| formula | symmetry | measured | theory | result |
|---|---|---|---|---|
| beta-germanium nitride | - | - | PBEsol, averaged at 300 K | direction-averaged hole mass 2.98 m₀ |
| Na2Pb2O3 | C2/c | - | r2SCAN, averaged at 300 K | direction-averaged hole mass 3.59 m₀ |
| bismuth sulfoiodide (BiSI) | P3m1 | - | r2SCAN+rVV10, averaged at 300 K | direction-averaged hole mass 1.01 m₀ |
| Ca2BeN2 | I4/mmm | - | r2SCAN, averaged at 300 K | direction-averaged hole mass 1.12 m₀ |
| Tl17O7Br3 | P6_3/mmc | - | r2SCAN+rVV10, averaged at 300 K | direction-averaged hole mass 0.82 m₀ |
| indium germanate (In2Ge2O7) | Fd-3m | - | r2SCAN, averaged at 300 K | direction-averaged hole mass 4.04 m₀ |
| LiMnSb | P4/nmm | - | r2SCAN+rVV10, averaged at 300 K | direction-averaged hole mass 0.75 m₀ |
| Ra2LuBiO6 | Fm-3m | - | a calculation of effective masses (r2SCAN on HSE06's structure, without spin-orbit coupling) | direction-averaged hole mass 1.30 m₀; electron density-of-states effective mass 0.31 m₀; effective electron mass mn* in the direction of lowest mass 0.32 m₀; maximum directional electron effective mass 0.32 m₀; energy separation to the next conduction band at the CBM 3.50 eV; hole density-of-states effective mass 13.01 m₀ |
| Tl2NiMnO6 | P2_1/c | - | r2SCAN+U, averaged at 300 K | direction-averaged hole mass 1.52 m₀ |
| ZnAlAsSe | Pmm2 | - | r2SCAN, averaged at 300 K | direction-averaged hole mass 0.40 m₀ |
| HgIn2Se4 | I-4 | - | a calculation of effective masses (r2SCAN on HSE06's structure, without spin-orbit coupling) | direction-averaged hole mass 0.79 m₀; electron density-of-states effective mass 0.13 m₀; effective electron mass mn* in the direction of lowest mass 0.13 m₀; maximum directional electron effective mass 0.16 m₀; energy separation to the next conduction band at the CBM 2.07 eV; hole density-of-states effective mass 1.71 m₀ |
| Cd5Te4Cl2 | P42/nmc | - | r2SCAN+rVV10, averaged at 300 K | direction-averaged hole mass 0.78 m₀ |
| cadmium phosphorus triselenide (Cd2P2Se6) | R-3 | - | r2SCAN, averaged at 300 K | direction-averaged hole mass 1.23 m₀ |
| CsAuO2 | Cmcm | - | r2SCAN, averaged at 300 K | direction-averaged hole mass 2.35 m₀ |
| GaSeBr | Pnma | - | r2SCAN+rVV10, averaged at 300 K | direction-averaged hole mass 1.36 m₀ |
| Cs2GaSbCl6 | Fm-3m | - | r2SCAN+rVV10, averaged at 300 K | direction-averaged hole mass 0.07 m₀ |
| CdSb2S3Br2 | P21/m | - | r2SCAN+D4, averaged at 300 K | direction-averaged hole mass 1.53 m₀ |
| Ba2TiSnO6 | Fm-3m | - | r2SCAN, averaged at 300 K | direction-averaged hole mass 1.905 m₀ |
| TlAlSe2 | I4/mcm | - | r2SCAN+rVV10, averaged at 300 K | direction-averaged hole mass 0.572 m₀ |
| LiBiO2 | Ibam | - | r2SCAN, averaged at 300 K | direction-averaged hole mass 1.12 m₀ |
| Mg6SbAsN2 | P4/mmm | - | a calculation of effective masses (r2SCAN on HSE06's structure, without spin-orbit coupling) | direction-averaged hole mass 0.42 m₀; electron density-of-states effective mass 0.42 m₀; effective electron mass mn* in the direction of lowest mass 0.27 m₀; maximum directional electron effective mass 0.28 m₀; energy separation to the next conduction band at the CBM 1.24 eV; hole density-of-states effective mass 1.13 m₀ |
| hexagonal GST-147 | - | hole mass 0.46 m_e (conductivity mass, strongly degenerate p-type) | r2SCAN+D4, averaged at 300 K | direction-averaged hole mass 0.14 m₀ |
| CrSeI | P4_2/mmc | - | r2SCAN, averaged at 300 K | direction-averaged hole mass 0.29 m₀ |
| Cs2AgGeCl5 | C2/m | - | r2SCAN, averaged at 300 K | direction-averaged hole mass 0.41 m₀ |
| AgHgScI6 | P312 | - | r2SCAN+rVV10, averaged at 300 K | direction-averaged hole mass 0.63 m₀ |
| MgMn2Sb2 | P-3m1 | - | r2SCAN+rVV10, averaged at 300 K | direction-averaged hole mass 0.86 m₀ |
| Sn3Se2S | P21/m | - | r2SCAN, averaged at 300 K | direction-averaged hole mass 0.17 m₀ |
| rock-salt CaTe | Fm-3m | - | r2SCAN, averaged at 300 K | direction-averaged hole mass 0.61 m₀ |
| barium iron tantalate (Ba2FeTaO6) | P4/mmm | - | r2SCAN, averaged at 300 K | direction-averaged hole mass 0.70 m₀ |
| BaAg2Te2 | P-3m1 | - | r2SCAN+rVV10, averaged at 300 K | direction-averaged hole mass 0.42 m₀ |
| Cd5Zr2Se4Cl10 | P2 | - | r2SCAN+rVV10, averaged at 300 K | direction-averaged hole mass 0.84 m₀ |
| magnesium orthotellurate (Mg3TeO6) | R3 | - | a calculation of effective masses (r2SCAN on HSE06's structure, without spin-orbit coupling) | direction-averaged hole mass 7.36 m₀; electron density-of-states effective mass 0.46 m₀; effective electron mass mn* in the direction of lowest mass 0.46 m₀; maximum directional electron effective mass 0.48 m₀; energy separation to the next conduction band at the CBM 4.57 eV; hole density-of-states effective mass 17.48 m₀ |